Task: estimate the HLE16 result for Cs2K2OI2 [I4/mmm] (remark: doubtful).
Answer: harmonic mean of the directional hole effective masses 3.112 m0

Task: estimate the r2SCAN+D3(BJ) result for Ca2AlGaSb2O10 [C2] (remark: doubtful).
Answer: harmonic mean of the directional hole effective masses 2.204 m0